Simulation summary

Task: estimate the HSE06 result for Li3CuCl4 (R3m, No. 160).
Answer: lattice constant a 3.872 Å, lattice constant c 37.79 Å, density 2.296 g/cm³, mean distance to the nearest neighbour 2.364 Å and shortest distance between two atoms 2.353 Å

Q: What does r2SCAN give for scheelite strontium tungstate (I4_1/a, No. 88)?
A: The lattice constant a is 5.432 Å and the lattice constant c is 11.93 Å.
As measured, it has a = 5.417, c = 11.956 Å (scheelite, powder, XRD Rietveld refinement).

Task: estimate the r2SCAN result for La4Te3S (R-3m, No. 166).
Answer: lattice constant a 4.442 Å, lattice constant c 44.84 Å, density 6.310 g/cm³, mean distance to the nearest neighbour 3.130 Å and shortest distance between two atoms 2.976 Å

Q: What does r2SCAN give for an iodine dopant on a selenium site (next to 2 Hg and 2 Zn) in HgZn2SSe2 (Imm2, No. 44) (1/10 substitution)?
A: The lattice constant a is 4.032 Å, the lattice constant b is 4.113 Å, the lattice constant c is 17.72 Å, the mean distance from the doped site to its 4 nearest neighbours is 2.943 Å and the change in volume per atom is 3.325 %.